[r2SCAN+SOC] BaCu2SiS4 [I222], electrons: 900 K Seebeck coefficient when doped to 1e+18 carriers per cubic centimeter = -564 μV/K, 900 K Seebeck coefficient when doped to 1e+19 carriers per cubic centimeter = -368 μV/K, 900 K Seebeck coefficient when doped to 1e+20 carriers per cubic centimeter = -191 μV/K, 900 K Seebeck coefficient when doped to 1e+21 carriers per cubic centimeter = -78 μV/K
[r2SCAN+SOC] BTON [P4/mmm], hole carriers (remark: The undoped crystal's own electrons and holes change the coefficient by 10 μV/K or more up to 10¹⁹ per cm³ at 900 K, and the second set's often at heavier doping and lower temperature too. Those values hang on the gap, and on giving electrons and holes the same relaxation time. r2SCAN usually makes a gap too narrow. HSE06 gives these bands a gap of 1.43 eV): 900 K Seebeck coefficient when doped to 1e+18 carriers per cubic centimeter = 174 μV/K, 900 K Seebeck coefficient when doped to 1e+19 carriers per cubic centimeter = 475 μV/K, 900 K Seebeck coefficient when doped to 1e+20 carriers per cubic centimeter = 323 μV/K, 900 K Seebeck coefficient when doped to 1e+21 carriers per cubic centimeter = 184 μV/K
[HSE06+SOC] barium triselenide [P-42_1m], negative charge carriers (e⁻): 900 K Seebeck coefficient when doped to 1e+18 carriers per cubic centimeter = -658 μV/K, 900 K Seebeck coefficient when doped to 1e+19 carriers per cubic centimeter = -461 μV/K, 900 K Seebeck coefficient when doped to 1e+20 carriers per cubic centimeter = -274 μV/K, 900 K Seebeck coefficient when doped to 1e+21 carriers per cubic centimeter = -129 μV/K
[r2SCAN+SOC] zinc monoxide [R3m], hole carriers (remark: The undoped crystal's own electrons and holes change the coefficient by 10 μV/K or more up to 10¹⁸ per cm³ at 900 K, and the second set's often at heavier doping and lower temperature too. Those values hang on the gap, and on giving electrons and holes the same relaxation time. r2SCAN usually makes a gap too narrow. HSE06 gives these bands a gap of 2.47 eV): 900 K Seebeck coefficient when doped to 1e+18 carriers per cubic centimeter = 764 μV/K, 900 K Seebeck coefficient when doped to 1e+19 carriers per cubic centimeter = 602 μV/K, 900 K Seebeck coefficient when doped to 1e+20 carriers per cubic centimeter = 405 μV/K, 900 K Seebeck coefficient when doped to 1e+21 carriers per cubic centimeter = 215 μV/K
[HSE06+SOC] Ba2TiSnO6 [Fm-3m], holes: 900 K Seebeck coefficient when doped to 1e+18 carriers per cubic centimeter = 853 μV/K, 900 K Seebeck coefficient when doped to 1e+19 carriers per cubic centimeter = 655 μV/K, 900 K Seebeck coefficient when doped to 1e+20 carriers per cubic centimeter = 457 μV/K, 900 K Seebeck coefficient when doped to 1e+21 carriers per cubic centimeter = 261 μV/K
[HSE06+SOC] Pd2GeO6 [C2/m], negative charge carriers (e⁻): 900 K Seebeck coefficient when doped to 1e+18 carriers per cubic centimeter = -700 μV/K, 900 K Seebeck coefficient when doped to 1e+19 carriers per cubic centimeter = -502 μV/K, 900 K Seebeck coefficient when doped to 1e+20 carriers per cubic centimeter = -311 μV/K, 900 K Seebeck coefficient when doped to 1e+21 carriers per cubic centimeter = -160 μV/K
[HSE06+SOC] fluor-topaz (Al2SiO4F2), negative charge carriers (e⁻): 900 K Seebeck coefficient when doped to 1e+18 carriers per cubic centimeter = -533 μV/K, 900 K Seebeck coefficient when doped to 1e+19 carriers per cubic centimeter = -337 μV/K, 900 K Seebeck coefficient when doped to 1e+20 carriers per cubic centimeter = -155 μV/K
[HSE06+SOC] Sr4SnS5 [I4], negative charge carriers (e⁻): 900 K Seebeck coefficient when doped to 1e+18 carriers per cubic centimeter = -699 μV/K, 900 K Seebeck coefficient when doped to 1e+19 carriers per cubic centimeter = -501 μV/K, 900 K Seebeck coefficient when doped to 1e+20 carriers per cubic centimeter = -308 μV/K, 900 K Seebeck coefficient when doped to 1e+21 carriers per cubic centimeter = -127 μV/K
[r2SCAN+SOC] β-magnesium pyrovanadate, negative charge carriers (e⁻) (remark: The electrons are so heavy that they may hop rather than move in bands, which the calculation assumes): 900 K Seebeck coefficient when doped to 1e+18 carriers per cubic centimeter = -831 μV/K, 900 K Seebeck coefficient when doped to 1e+19 carriers per cubic centimeter = -632 μV/K, 900 K Seebeck coefficient when doped to 1e+20 carriers per cubic centimeter = -434 μV/K, 900 K Seebeck coefficient when doped to 1e+21 carriers per cubic centimeter = -236 μV/K
[HSE06+SOC] Bi3In3S8 [R-3m], hole carriers: 900 K Seebeck coefficient when doped to 1e+18 carriers per cubic centimeter = -9 μV/K, 900 K Seebeck coefficient when doped to 1e+19 carriers per cubic centimeter = -9 μV/K, 900 K Seebeck coefficient when doped to 1e+20 carriers per cubic centimeter = -9 μV/K, 900 K Seebeck coefficient when doped to 1e+21 carriers per cubic centimeter = -13 μV/K
[r2SCAN+SOC] barium oxide chloride [P6_3mc], hole carriers (remark: The holes are so heavy that they may hop rather than move in bands, which the calculation assumes): 900 K Seebeck coefficient when doped to 1e+18 carriers per cubic centimeter = 814 μV/K, 900 K Seebeck coefficient when doped to 1e+19 carriers per cubic centimeter = 615 μV/K, 900 K Seebeck coefficient when doped to 1e+20 carriers per cubic centimeter = 417 μV/K, 900 K Seebeck coefficient when doped to 1e+21 carriers per cubic centimeter = 214 μV/K
[r2SCAN+SOC] CaCuP [P6_3/mmc], hole carriers (remark: The undoped crystal's own electrons and holes change the coefficient by 10 μV/K or more up to 10¹⁹ per cm³ at 300 K, up to 10²⁰ at 600 K and up to 10²⁰ at 900 K, and the second set's often at heavier doping and lower temperature too. Those values hang on the overlap, and on giving electrons and holes the same relaxation time. r2SCAN can close a real gap. HSE06 gives these bands a gap of 0.40 eV): 900 K Seebeck coefficient when doped to 1e+18 carriers per cubic centimeter = 24 μV/K, 900 K Seebeck coefficient when doped to 1e+19 carriers per cubic centimeter = 28 μV/K, 900 K Seebeck coefficient when doped to 1e+20 carriers per cubic centimeter = 57 μV/K